Computed values

monoclinic SrCu₃Ge₂(100) (space group C2/m, no. 12), 21.3 Å film
functional: GGA-PBEsol
electron work function: 3.86 eV

ZrAu₂, (100)-oriented film, about 7 Å thick, with Cu for the outermost Au
functional: BLYP
remark: doubtful
electron work function: 3.02 eV

monoclinic Sr₂AgGe₂(010) (space group C2/m, no. 12), 9.3 Å film
functional: HSE
electron work function: 2.86 eV

Ta₃Mo₂Rh, (010)-oriented film, about 13 Å thick ({110} on the underlying cubic axes), with Cr for the outermost Mo
functional: HSE
remark: doubtful: the result may owe much to the strain of another method's geometry
electron work function: 4.35 eV

hexagonal Pd₃Au₃Ag(0001) (space group P6₃/m, no. 176), 11.7 Å film
functional: BEEF-vdW
electron work function: 5.40 eV

orthorhombic LaNiGe₂(001) (space group Cmcm, no. 63), 4.2 Å film
functional: r²SCAN+rVV10
electron work function: 3.81 eV

rhombohedral Bi₂SbTe(101̄0) (space group R3̄m, no. 166), 6.6 Å film
functional: GGA-PBEsol
electron work function: 4.45 eV

tetragonal Mg₃IrAu₂(110) (space group P4/mmm, no. 123), 13.4 Å film
functional: HSE
electron work function: 4.14 eV

WSi2C3, (010) film, about 14 Å thick (on the ordered crystal's own axes), with Ge for the outermost C
functional: HISS
electron work function: 4.60 eV

BaAuSn (space group P-6m2), (11-20) surface, 4.9 Å film
functional: WC
electron work function: 3.06 eV

rhombohedral Pb₂CGe(112̄0) (space group R3m, no. 160), 6.1 Å film
functional: GGA-PBEsol
electron work function: 3.35 eV

hexagonal BaAu₃Bi₃(0001) (space group P6₃/m, no. 176), 12.0 Å film
functional: MVS
electron work function: 3.65 eV